DFT results

r2SCAN+rVV10//rev-vdW-DF2 gives the bond scission HCHO(a) → CH2(a) + O(a) on Ru(0001) with an ethylbenzene adlayer of 1.3 molecules/nm² (1.59 nm² cell, PhEt: ethylbenzene) (remark: the same calculation in rev-vdW-DF2 missed its lab check on clean surfaces' barriers; the clean surface's cell may differ in width) a transition-state destabilization relative to the clean surface, both energies referenced to the gas (positive = less stable) of 0.06 eV.

rev-vdW-DF2 gives the reaction Ir(MeCp)(chd)* → Ir(cyclo[CH2CHCHCHCHCH])(MeCp)* + H* on Ir(211) precovered with 7.7 O per nm² (1.82 nm² cell, chd: 1,3-cyclohexadiene) (remark: this method missed its lab check on clean surfaces' barriers; the barrier may be far too high, as the path may not begin at the reactant's lowest pose; it binds differently on the clean surface; the clean surface's value is doubtful) a transition-state destabilization relative to the clean surface, both energies referenced to the gas (positive = less stable) of 2.76 eV.